DFT results

1. isolated Sc atom on a suspended pristine 1T-HfSe₂ monolayer, where it lands: r2SCAN+rVV10 (remark: the spin state depends on the k-mesh) Hirshfeld atomic spin moment, Sc 0.45 μB, net spin moment 3 μB